NiCo2O2(BO3) (P2/m) by r2SCAN -> magnetic moment 0.11 μB/atom
NdAuGe (P6_3mc, No. 186) by PBE -> density 10.00 g cm⁻³, energy above the lowest-energy combination of other phases -87 meV/atom, DOS at the Fermi level 0.23 per eV per atom
Be4OF6 (P63mc) by r2SCAN+rVV10 -> heat of formation -3.37 eV atom⁻¹
K4BeN2 (R-3m, No. 166) by r2SCAN+rVV10 -> heat of formation -0.14 eV atom⁻¹
RbCuMoS4 (I-4, No. 82) by r2SCAN -> rigidity modulus 11 GPa, E-modulus 28 GPa
CaNi2CuIn2 (P6/mmm, No. 191) by r2SCAN -> mean atomic volume 17.8 Å³ per atom
BaLaScO4 (I4mm, No. 107) by PBE -> density 5.85 g cm⁻³, energy above the lowest-energy combination of other phases 51 meV/atom, E_coh 6.45 eV atom⁻¹
Li2Si2O5 (Ccc2, No. 37) by r2SCAN -> incompressibility 82 GPa
SrBiVO5 (P-1, No. 2) by r2SCAN -> incompressibility 42 GPa
MgCoGe (Pnma, No. 62) by the RPA on formation and cohesion (on PBEsol's orbitals) -> cohesive energy E_coh from ACFDT-RPA 3.39 eV atom⁻¹
TiSb2 (I4/mcm, No. 140) by PBE -> magnetic moment 0.00 μB/atom
Cs3FeO3 (P63/m) by r2SCAN+rVV10 -> mean atomic volume 26.1 Å³ per atom